Computed values

Within PBEsol on r²SCAN+rVV10 geometries, perovskite BaTiO3 with 2 Na for Ba and 2 Nb for Ti in 8 formula units (one quasi-random cell, stress-free, space group Cm, pseudocubic axes a ≤ b ≤ c) (remark: not checked against measurements) is found to have a mean Born effective charge of Na along a of 1.19 e, a mean Born effective charge of Na along b of 1.19 e, a mean Born effective charge of Na along c of 1.18 e, a mean Born effective charge of Ba along a of 2.72 e, a mean Born effective charge of Ba along b of 2.72 e and a mean Born effective charge of Ba along c of 2.84 e.